compound & symmetry & case & functional & ΔM$_{tot}$ per vacancy [μB] \\
\hline
2H-barium manganite & P6$_3$/mmc & neutral oxygen vacancy & r2SCAN & 0.00 \\
Ca$_3$Pd$_4$Si$_4$ & Immm & neutral calcium vacancy & r2SCAN & 0.00 \\
ScSb$_3$Te$_6$ & P2$_1$/m & neutral antimony vacancy & r2SCAN+rVV10 & 0.00 \\
Mg$_4$Te$_3$S & Pmm2 & neutral sulfur vacancy & r2SCAN & 0.00 \\